## Cr4O5 [I-4m2]
r²SCAN results
net magnetization: 0.0 Bohr magnetons per atom